amorphous SiO2 with 4.1 OH/nm², (1-ethyl-1,4-cyclohexadiene)(ethylbenzene)ruthenium adsorbed on a full inhibitor layer of butylphosphonic acid (bound by BuPO3H2 + OH* → PC4H10O3* + H2O; 3.4 per nm²), less one molecule per cell,, supercell area 1.45 nm², p_gas = 10 Pa / transition-state theory on r2SCAN+rVV10 (remark: not checked against measurements; one patch of a glass that a learned potential made; the slab has a lower form; with estimated vibrations) / log10(θ) at adsorption-desorption equilibrium for the intact molecule, 250 °C, reactions ignored: -7.0
oxygen vacancy (V_O) close to the interface between amorphous Al2O3 and amorphous InGaZnO4, 6.4 Å into the amorphous InGaZnO4 from interface 1, total charge +2, reaction: H in the O vacancy + H on a nearby anion → the vacancy + H2 / DFT (r2SCAN) (remark: one path at one site in one model; not checked against measurements) / forward reaction barrier: 0.42 eV / reverse reaction barrier: 0.48 eV / ΔE_rxn: -0.06 eV
gas-phase reaction Ti(N(CH3)2)2Cl2 → Ti(CH3NCH2)Cl2 + HN(CH3)2 / transition-state theory on ωB97M(2)//PBE0-D3(BJ) with Lindemann falloff (remark: the same calculation in ωB97M-V missed its lab check on main-group rates; the saddle lies below the separated products) / log10 of the rate constant in s⁻¹ at 300 °C in 100 Pa of N2: -2.3
F adsorbed on clean diamond C(100)-2×1 with unbuckled dimers, 19.8 atoms/nm², reaction HF(g) → F(surface) + 1/2 H2(g), surface unit cell of 1.01 nm² / rev-vdW-DF2//r2SCAN+rVV10 (remark: r2SCAN+rVV10 missed its lab check on metals; a rebuilt layer, which a real surface needn't reach; r2SCAN+rVV10's magnetism here may be an artefact; this coverage is unstable against its neighbours, or a lower structure was missed) / mean energy change of the reaction on going from zero to this coverage: -0.23 eV
Cl on O's site in amorphous In-Ga-Zn oxide (In:Ga:Zn = 2:1:1), at an O site originally bonded to Ga at 1.87 Å, Zn at 2.00 Å, In at 2.06 Å, Zn at 2.09 Å, Fermi level at the conduction band minimum, against ½Cl2 and ½O2 / DFT (r2SCAN) (remark: a learned potential made the glass; not checked against measurements; one site in one model; may include the glass's own relaxation; in a larger cell the conduction band may take its electrons) / energy required to form the defect in charge state -1: 3.83 eV
gas-phase reaction Si(hmds)(OMe)3 → Si(OMe)3 + hmds, hmds: bis(trimethylsilyl)amido / r2SCAN-D4//PBE0-D3(BJ) (remark: not checked against measurements) / bond dissociation enthalpy at 298 K: 468.5 kJ/mol
thermal ALD of Ru on Ru(10-15) from Ru(C6H6)(chd), then H2, doses: 10 Pa for 2 s then 100 Pa for 10 s, with 5 s purges, chd: 1,3-cyclohexadiene / a mean-field microkinetic model on r2SCAN+rVV10//rev-vdW-DF2 (worse than guessing on published processes) (remark: this model missed its lab check; every site acts as a step edge in the model; the precursor already loosens a ligand as it lands; the model has no sink for the precursor's carbon, so any that stays limits growth; self-limited growth, with solid C favoured) / net Ru GPC at 400 °C: 1.8 atoms/nm²
the reaction HCHO* → HCO* + H* on Mo(321) / rev-vdW-DF2 / C–H distance in the transition state, breaking bond: 1.65 angstrom / absolute value of the transition-state imaginary frequency, frozen slab: 962 cm^-1 / q_Bader(ads) at the TS: -1.16 e / ΔE_ZPE‡ for the forward reaction: -0.13 eV
atomic F on Co(0001)-(1×1)-H (H in fcc hollows), coverage 1.19 per nm², reacted: HF (with H from the surface, unbound) / rev-vdW-DF2 (remark: not checked against measurements; other products may be lower) / E_ads for reactive adsorption from the gas phase (negative if exothermic): -3.65 eV
Si–N bond cleavage in the silicon oxynitride cluster model Si(NHSiH3)(OSiH3)(OH)-NHSiH3 by OH⁻ in aqueous solution, microsolvated by 3 extra waters, 1 mol/L etchant, associative route / ωB97M-V/SMD//B3LYP-D4 (remark: this method missed its lab check) / ΔG(separated reactants → reactant complex) at 25 °C: -0.5 kJ/mol / ΔG of TS1 for Si-O bond formation at 25 °C with respect to the separate reactants: 39.2 kJ/mol / G(first intermediate, adduct) − G(separated reactants) at 25 °C: 0.5 kJ/mol / free energy of the hydrogen-transfer transition state TS2 with respect to the isolated reactants at 25 °C: 37.6 kJ/mol / free energy of intermediate 2 (an adduct) with respect to the isolated reactants at 25 °C: 28.9 kJ/mol / relative Gibbs energy of the post-reaction complex (25 °C, separated reactants as zero): -40.2 kJ/mol
InGaZnO4 with an amorphous structure, O vacancy (charge +1; the missing O was bonded to 2 Ga and 1 Zn; nearest metals Ga at 2.3 Å, Zn at 2.7 Å, Ga at 3.2 Å, Ga at 3.3 Å and Zn at 3.5 Å) / LAK on r2SCAN geometries (remark: not checked against measurements; a learned potential made the glass; this form is never the stable one in HSE06) / RMS field spread σB of the whole In, Ga and H EPR hyperfine pattern about its center of gravity: 53.7 mT / standard deviation of the full EPR spectrum due to In, Ga and H hyperfine splittings excluding the largest-contributing nucleus: 3.5 mT / spin participation ratio (as a fraction of a cell of about 170 atoms): 0.048
CH3CH2CH2* dissociation to CH3CH2CH* + H* at the (211) surface of rhodium / RPBE//rev-vdW-DF2 / activation barrier relative to the adsorbed reactant: 0.32 eV
gas-phase dissociative ionization e⁻ + Ga(EtCp) → Ga⁺ + EtCp + 2 e⁻ / r2SCAN-D4//ωB97X-D3(BJ) (remark: not checked against measurements) / Eth (thermochemical, 0 K): 9.64 eV
gas-phase dissociation InMe3(NHMe2)⁺ → InMe2(NHMe2)⁺ + CH3 / ωB97M-V//ωB97X-D3(BJ) (remark: not checked against measurements) / reaction energy for dissociation at 0 K: 0.40 eV
amorphous sp²-bonded BN, one Cl2 molecule, at one cell's lowest site, centred 2.63 Å from the nearest atom of the undisturbed glass, closest contact Cl to N 2.40 Å / r2SCAN on r2SCAN+rVV10 geometries (remark: not checked against measurements; the glass is a bond-switching model; for the intact gas, which may also react with the glass) / dissolution energy (referenced to the free gas, negative if favorable): 1.10 eV
reaction OH* → H* + O* on Si-terminated tetragonal MoSi2(112) precovered with 12.1 O per nm², 1.24 nm² surface supercell / rev-vdW-DF2 (remark: this method missed its lab check on clean surfaces' barriers; the surface itself rearranges; the layer rearranges into a higher form than its reference, and a lower one may exist; the layer has a lower arrangement that the search missed; the barrier may be too high, as the path starts above the reactants' lowest state; may include a further rebuilding of the surface) / activation barrier relative to the adsorbed reactant: 1.95 eV / ETS − E(separately adsorbed products): 1.24 eV